DFT results

HCdOCl [No. 186] / HSE / calculated widest band gap in the vicinity of the Fermi level 4.095 eV / calculated highest occupied to lowest unoccupied eigenvalue gap 4.095 eV
Sn3SiGeC3 [No. 156], ultrathin sheet, thickness 1 layer / revPBE (remark: doubtful) / E_vac − EF 4.0 eV
Ge2SiC [No. 156], V_Ge[0] (next to 1 C), 32-atom supercell, referenced to the pure elements / GGA-PBEsol (remark: doubtful) / ΔEf -0.8 eV
ordered Ge0.5SiSn0.5C [No. 8], (010)-oriented surface, thickness t = 3.5 Å / GGA-PBEsol (remark: doubtful: it includes the strain energy of another functional's geometry) / surface energy per unit area 1.0 J/m2